{"formula": "P solute at the fcc Ir Σ5 (001) twist grain boundary", "case": "one solute atom per 0.74 nm²", "xc": "r²SCAN", "remark": "not checked against measurements", "E_seg^FS (substitutional site in bulk Ir → as-cleaved surface site, negative = bound) [eV]": -3.73}